Compound & Space group & Method & Transverse speed of sound in a polycrystal [km/s] & Elastic Debye temperature [K] \\
\hline
GeSe3Sr & C2/m & DFT (PBEsol) & 1.755 & 194.4 \\
As4Fe2Hf7Ni2Zr & Cm & PET-OMat-S (machine-learned potential) & 2.498 & 320.2 \\
Al3GeMnSiY3 & P-6 & SevenNet-0 (machine-learned potential) & 2.504 & 310.2 \\
K4ICl3 & Pm-3m & PET-OMAD-S (machine-learned potential) & 1.893 & 193.3 \\
Li4Os4PbSn3V4 & P-43m & SOGGA & 2.239 & 307.0 \\
Ge4Mo3Ru & R3 & PET-OMAD-S (machine-learned potential) & 3.203 & 432.6 \\
MoIr4Rh2Ga & P4/mmm & DFT (PBEsol) & 3.189 & 438.7 \\
CaO3 & Aea2 & DFT (PBEsol) & 2.955 & 432.4 \\
Mg2Cd2SeTe3 & Amm2 & DFT (r2SCAN) & 1.759 & 184.1 \\
Ni10TaTi & C2/m & SevenNet-0 (machine-learned potential) & 2.646 & 392.7 \\
AgAu3Ta6 & Amm2 & DFT (r2SCAN) & 2.080 & 267.6 \\
MoPd2Pt12V & I4/mmm & MACE-MPA-0 (machine-learned potential) & 2.069 & 278.3 \\
AuNbV & Cmmm & DFT (r2SCAN) & 2.245 & 297.8 \\
Cs2STe2Zn2 & C2/m & DFT (PBEsol) & 1.561 & 161.3 \\
Sc6As4SeS & C2 & PET-OMat-S (machine-learned potential) & 3.403 & 412.6 \\
Co3FeNi4 & R3m & DFT (PBEsol) & 3.222 & 490.6 \\